{"formula": "TlSeO2F", "sg": "P21/m", "xc": "r²SCAN+rVV10", "energy above the ground-state hull [meV/atom]": 2, "atomisation energy per atom [eV per atom]": 3.53, "ρ_calc [g/cm^3]": 5.90, "formation energy with SOC [eV per atom]": -1.165}